{"formula": "amorphous SiO2 with 4.1 OH/nm²", "case": "reaction O-H* + Ru(cymene)(chd) → O-Ru(cymene)(chd·H)* (Ru(cymene)(chd) = (1,3-cyclohexadiene)(p-cymene)ruthenium) at a full inhibitor layer of acetic acid (bound by AcOH + OH* → C2H3O2* + H2O; 3.4 per nm²), less one molecule per cell,, 1.45 nm² supercell", "xc": "ωB97M-V//r²SCAN+rVV10", "remark": "not checked against measurements; an unconfirmed saddle; one patch of a glass that a learned potential made; the slab has a lower form", "ΔE‡ relative to the separated reactants [eV]": -0.24, "ETS − EIS, with the adsorbed state as initial state (IS) [eV]": 0.79, "inhibitor-induced shift in transition-state energy (inhibited minus uninhibited surface, each at its best site) [eV]": 0.51}
{"formula": "bare Cu(111) surface", "case": "reaction Hf(NMe2)4 → Hf(NMe2)3* + NMe2* (Hf(NMe2)4 = tetrakis(dimethylamido)hafnium) at a full inhibitor layer of pivalic acid (bound by tBuCOOH → C5H9O2* + ½ H2; 3.4 per nm²), 1.48 nm² supercell", "xc": "optB88-vdW//r²SCAN+rVV10", "remark": "not checked against measurements; a higher saddle may lie on the way; an unconfirmed saddle; the inhibitors move aside, over an unknown barrier", "ΔE‡ relative to the separated reactants [eV]": 1.88, "ETS − EIS, with the adsorbed state as initial state (IS) [eV]": 2.67}
{"formula": "amorphous Al2O3 with 7.2 OH/nm²", "case": "reaction [CH3S]* + Mo(CO)6 → [CH3S]Mo(CO)5* + CO at a full inhibitor layer of methanethiol (bound by MeSH + OH* → CH3S* + H2O; 4.5 per nm²), less one molecule per cell,, 1.11 nm² supercell", "xc": "r²SCAN+rVV10", "remark": "not checked against measurements; an unconfirmed saddle; one patch of a glass that a learned potential made; the slab has a lower form", "ΔE‡ relative to the separated reactants [eV]": 0.35, "ETS − EIS, with the adsorbed state as initial state (IS) [eV]": 1.07}
{"formula": "bare Ru(0001) surface", "case": "reaction [C2H3O2]* + HfCpCl3 → Cl* + [C2H3O2]Hf(C5H5)Cl2* (HfCpCl3 = trichloro(cyclopentadienyl)hafnium) at a full inhibitor layer of acetic acid (bound by AcOH → C2H3O2* + ½ H2; 7.6 per nm²), less one molecule per cell,, 1.57 nm² supercell", "xc": "r²SCAN+rVV10", "remark": "not checked against measurements", "ΔE‡ relative to the separated reactants [eV]": 0.32, "ETS − EIS, with the adsorbed state as initial state (IS) [eV]": 0.76, "energy change of reaction from isolated reactants to adsorbed products [eV]": -1.26}
{"formula": "bare W(110) surface", "case": "reaction MoF6 → MoF5* + F* at a full inhibitor layer of trimethoxy(propyl)silane (bound by Si(nPr)(OMe)3 → SiC5H13O2* + CH2O* + ½ H2; 2.0 per nm²), less one molecule per cell,, 1.48 nm² supercell", "xc": "rev-vdW-DF2//r²SCAN+rVV10", "remark": "not checked against measurements; from a constrained structure, not a true saddle; other bonds change too; the reference layer relaxed to a lower form", "ΔE‡ relative to the separated reactants [eV]": -3.33, "ETS − EIS, with the adsorbed state as initial state (IS) [eV]": -0.07, "inhibitor-induced shift in transition-state energy (inhibited minus uninhibited surface, each at its best site) [eV]": -0.72}
{"formula": "amorphous HfO2 with 6.7 OH per nm²", "case": "reaction O-H* + HfCp2Me2 → O-Hf(C5H5)Me2* + CpH (HfCp2Me2 = bis(cyclopentadienyl)dimethylhafnium) at a full inhibitor layer of (dimethylamino)trimethylsilane (bound by SiMe3(NMe2) + H* → SiC3H9* + C2H7N; 2.5 per nm²), 1.19 nm² cell", "xc": "r²SCAN+rVV10", "remark": "not checked against measurements; from a constrained structure, not a true saddle; one patch of a glass that a learned potential made", "ΔE‡ relative to the separated reactants [eV]": 1.72, "ETS − EIS, with the adsorbed state as initial state (IS) [eV]": 2.48, "inhibitor-induced shift in transition-state energy (inhibited minus uninhibited surface, each at its best site) [eV]": 1.75}
{"formula": "amorphous Si3N4 with 4.3 NH2 and 4.3 NH per nm²", "case": "reaction N-H* + Ru(tmm)(CO)3 → N-Ru(CO)3(tmm·H)* (Ru(tmm)(CO)3 = tricarbonyl(trimethylenemethane)ruthenium) at a full inhibitor layer of benzenethiol (bound by PhSH + NH2* → C6H5S* + NH3; 3.4 per nm²), 1.16 nm² cell", "xc": "ωB97M-V//r²SCAN+rVV10", "remark": "not checked against measurements; from a constrained structure, not a true saddle; its edge-sharing tetrahedra may be unusually reactive; one patch of a glass that a learned potential made; the slab has a lower form", "ΔE‡ relative to the separated reactants [eV]": 3.70, "ETS − EIS, with the adsorbed state as initial state (IS) [eV]": 4.28, "inhibitor-induced shift in transition-state energy (inhibited minus uninhibited surface, each at its best site) [eV]": 3.15}
{"formula": "amorphous SiOCN with 11% H (modelled as Si40O40N18C10H14)", "case": "reaction Si-N + HF → Si-F + H-N of one molecule with one Si-N bond, lowest found in a search over such bonds", "xc": "r²SCAN+rVV10", "remark": "barely checked against measurements; the glass is a bond-switching model; probably about 0.2 eV too low, to judge by coupled cluster on molecules; the molecule may have easier ways to react", "transition state energy ETS (referenced to the free gas and pristine glass) [eV]": -0.15}
{"formula": "clean TiN(100) surface", "case": "reaction [C2H5O]* + Mo(NtBu)2(NMe2)2 → NMe2* + [C2H5O]Mo(NtBu)2(NMe2) (Mo(NtBu)2(NMe2)2 = bis(tert-butylimido)bis(dimethylamido)molybdenum) at a full inhibitor layer of ethanol (bound by EtOH → C2H5O* + ½ H2; 6.7 per nm²), less one molecule per cell,, 1.78 nm² supercell", "xc": "rev-vdW-DF2//r²SCAN+rVV10", "remark": "not checked against measurements; from a constrained structure, not a true saddle", "ΔE‡ relative to the separated reactants [eV]": 2.39, "ETS − EIS, with the adsorbed state as initial state (IS) [eV]": 2.95}
{"formula": "amorphous phase of TiO2", "case": "reaction Ti-O + H2 → Ti-H + H-O of one molecule with one Ti-O bond, lowest value found among bonds of this type", "xc": "r²SCAN+rVV10", "remark": "barely checked against measurements; a learned potential made the glass; probably about 0.2 eV too low, to judge by coupled cluster on molecules; the search is unsure in glasses with a metal; reducing the cations instead may be far more favourable; the attacked bond doesn't fully break", "transition state energy ETS (referenced to the free gas and pristine glass) [eV]": 1.13}